When the reaction Si3H8* → SiH3SiH2* + SiH3* on Si-terminated CoSi2(111) precovered with 1.3 iPr-amd per nm² (1.49 nm² cell, iPr-amd: N,N'-diisopropylacetamidinate) is calculated with rev-vdW-DF2 (remark: not checked against measurements), the surface reaction energy ΔE, each adsorbate in its own cell is -1.27 eV.
When the elementary step MoCl5(ads) + SiH3(ads) → MoCl4(ads) + SiH3Cl(ads) on Mo/Si-terminated tetragonal MoSi2(110) is calculated with optB88-vdW//rev-vdW-DF2 (remark: this method puts whole depositions too far uphill), the surface reaction energy ΔE, each adsorbate in its own cell is -0.40 eV.
We ran rev-vdW-DF2 on the reaction tmeda* → CH3N(CH2)CH2CH2N(CH3)CH3* + H* on Al-terminated Ni2Al3(10-11) (tmeda: tetramethylethylenediamine) (remark: not checked against measurements) and found that its surface reaction energy ΔE, each adsorbate in its own cell is -0.51 eV.
When the etch step (*Si)2(*SiH)SnH + H(g) → (*Si)(*SiH)SnH2 + *Si• (H• breaking the Sn-Si back bond, from the Sn side; Sn in place of the reacting Si atom) on Si(100)-2×1 with the dangling bond of every dimer atom saturated by one H (1.18 nm² surface cell) is calculated with HSE06-D3(BJ)//r2SCAN+rVV10 with a ωB97M-V cluster correction (remark: not checked against measurements), the reaction energy from separated reactants to product is -0.72 eV.
When hydrogen loss from the Cp ligand on Si/Ti-terminated Ti5Si3(0001) (C₅H₅* → cyclo[CCHCHCHCH]* + H*) is calculated with rev-vdW-DF2 (remark: not checked against measurements; the program warned about an electronic state), the surface reaction energy ΔE, each adsorbate in its own cell is -0.90 eV.
When the reaction SnH2* → Sn* + H2(g) (elimination from an adsorbed fragment; the group's H leaves with one of its own H atoms) bridging neighbouring atoms of two dimers in one row (Ge and Ge) on otherwise adsorbate-free Ge(001)-(2×1) (2.56 nm² surface cell) is calculated with RPBE//r2SCAN+rVV10 (remark: not checked against measurements; a state with two lone dangling bonds may have a lower, spin-polarized form; the surface rearranged as it relaxed), the reaction energy with products at infinite separation is -0.14 eV, the ΔE(ads. products), pre-desorption reaction energy is -0.10 eV and the E_des of the gaseous product is -0.05 eV.
We ran optB88-vdW//rev-vdW-DF2 on MoF6* + SiH3* -> MoF5* + SiH3F* on Si-terminated Mo5Si3 (110) (remark: this method puts whole depositions too far uphill) and found that its surface reaction energy ΔE, each adsorbate in its own cell is -1.16 eV.
When the reaction HCOOH* → HCO* + OH* on Ru(0001) precovered with 1.3 dmpd per nm² (1.59 nm² cell, dmpd: 2,4-dimethylpentadienyl) is calculated with r2SCAN+rVV10//rev-vdW-DF2 (remark: not checked against measurements; an adsorbed state may be short-lived), the surface reaction energy ΔE, each adsorbate in its own cell is -0.60 eV.